Compound & Space group & System & Theory & Remark & Result \\
\hline
TaNbO$_{5}$ & No. 6 & +2% biaxial strain in the (010) plane & DFT (PBE) & doubtful & m$_{h}$* (harmonic average over directions) 2.191 m_e \\
ordered Ge$_{0.25}$Si$_{0.75}$O$_{2}$ & No. 5 & -1.6% uniaxial strain along [010] & DFT (r2SCAN) & - & m$_{h}$* (harmonic average over directions) 2.417 m_e; ΔE vs. the undeformed cell 0.839 meV/atom; σ$_{uniaxial}$ (tensile > 0) -0.802 GPa \\
BaSrHf2O6 & Fm-3m & - & DFT (PBE) & doubtful & m$_{h}$* (harmonic average over directions) 1.221 m_e \\
SrAl$_{2}$B$_{2}$S$_{7}$ & No. 155 & - & DFT (PBEsol) & doubtful & m$_{h}$* (harmonic average over directions) 3.724 m_e \\